an As dangling bond (backed by three Ga) with added Cl near the interface of HfO2 on GaAs(110), 1.1 Å into the GaAs from interface 2, the lower (110) face of GaAs against HfO2 by r²SCAN (remark: one site in one model; a lower structure may be missing; the passivant doesn't stay bonded at the defect; the defect moves or rebonds away from this site; its depth differs with its charge; the same calculation in HSE06 missed its lab check) → defect transition level (-1/-2) above EV of GaAs 0.23 eV